the reaction Ru(acac)2(CO)2* → Ru(CH3C(O)CHC(CH2)O)(acac)(CO)2* + H* on Ru(10-15) precovered with 5.9 Al per nm², 1.69 nm² cell, acac: acetylacetonate by optB88-vdW//rev-vdW-DF2 (remark: the same calculation in rev-vdW-DF2 missed its lab check on clean surfaces' barriers; the clean surface was searched harder than the layer; the clean surface's value is doubtful; it binds differently on the clean surface) => ΔΔE_TS (covered − clean, each vs. gas phase) -1.00 eV